Within DFT-LDA, Al$_{0.67}$Sc$_{0.33}$N (wurtzite), Lu content 12.5% of cation sites (stress-free, one quasi-random Al26Sc16Lu6N48 cell) is found to have a longitudinal sound speed along c at open circuit of 7.12 km/s.